Q: What does r²SCAN give for an O atom (bonded to 1 Ga and 3 Zn; 3.51 Å from the defect) at interstitial H (charge +1; as a hydroxyl; nearest metals In at 2.6 Å, Zn at 2.7 Å, Zn at 2.7 Å, Zn at 2.7 Å and Ga at 3.3 Å) in amorphous InGaZnO4 of low density (5.24 g/cm³) (remark: such values missed their lab check; a learned potential made the glass)?
A: The quadrupole coupling C_Q of ¹⁷O is 1.62 MHz and the field-gradient asymmetry η is 0.34.

Task: estimate the r²SCAN result for an O atom (bonded to 3 In; 2.52 Å from the defect) at interstitial H (charge -1; as H on metal; nearest metals In at 1.9 Å, In at 1.9 Å, In at 2.9 Å, Zn at 3.3 Å and Ga at 3.4 Å) in amorphous InGaZnO_x (In/Ga/Zn molar ratio 2/1/1) (remark: such values missed their lab check; a learned potential made the glass; usually not the lowest form at this charge).
Answer: quadrupole coupling C_Q of ¹⁷O 5.76 MHz and field-gradient asymmetry η 0.19

Task: estimate the HSE06 on r2SCAN geometries result for an O atom (bonded to 1 In and 2 Zn at 1.94 to 2.04 Å) in amorphous InGaZnO_x (In/Ga/Zn molar ratio 1/1/2) (undefected host, quenched structure no. 1) (remark: such values missed their lab check; a learned potential made the glass; the sign means little, as η is near 1).
Answer: quadrupole coupling C_Q of ¹⁷O -5.13 MHz

Q: What does r²SCAN give for an O atom (bonded to 3 In and 1 Zn; 3.58 Å from the defect) at interstitial H (charge -1; as a hydroxyl; nearest metals In at 2.4 Å, In at 2.7 Å, In at 2.7 Å, In at 2.7 Å and In at 2.8 Å) in a-InZnO (In:Zn = 5:1) (remark: such values missed their lab check; a learned potential made the glass; it may ionize in a larger cell; metals trap two of the electrons, and in HSE06 such forms are almost never as stable as charge +1)?
A: The quadrupole coupling C_Q of ¹⁷O is -2.67 MHz and the field-gradient asymmetry η is 0.79.